{"formula": "dried amorphous SiO2, with strained, exposed Si and 1.4 free OH per nm²", "case": "reaction [C2H6N]* + MoCl5 → Cl* + [C2H6N]MoCl4 at a full inhibitor layer of (dimethylamino)trimethylsilane (bound by SiMe3(NMe2) → SiC3H9* + C2H6N*; 0.7 per nm²), 1.45 nm² cell, gas at 10 Pa", "xc": "transition-state theory on rev-vdW-DF2//r²SCAN+rVV10", "remark": "not checked against measurements; one patch of a glass that a learned potential made; the slab has a lower form; with estimated vibrations", "Arrhenius activation energy for reaction from the adsorbed state (400 °C) [eV]": 1.55, "log10 of the forward rate constant from the adsorbed state (s⁻¹) at 400 °C": 0.0, "lg(k_rev/s⁻¹), T = 400 °C": 1.7, "log10 of the reactive uptake coefficient at 400 °C": -11.4}
{"formula": "ZnInGaO4", "sg": "R3m", "case": "vacancy on O's site, ordered model, (3 Ga + 1 Zn)-coordinated O site, charge +2, no free-carrier scattering, 1e20 defects/cm³, averaged over directions", "xc": "PBEsol (partly with r²SCAN force constants) + T-matrix and Boltzmann transport", "remark": "the same calculation in r2SCAN missed its lab check on dopants that give free carriers; the defect's scattering is probably a little low; the change in the bonds probably reaches beyond the atoms calculated; the real, disordered material conducts heat much less well; probably a little high, from the phonon mesh; a lower structure may have been missed; this charge state may not be the stable one", "relative decrease in lattice thermal conductivity κL at 300 K [%]": 20, "added lattice thermal resistivity Δ(1/κL) at 300 K [m K/kW]": 11}